Simulation summary

Ga6Te5Se, two-dimensional (2D) nanosheet by r2SCAN (remark: doubtful: it includes the strain energy of another functional's geometry) -> energy of mixing from GaSe and GaTe as such sheets 5.854 meV/atom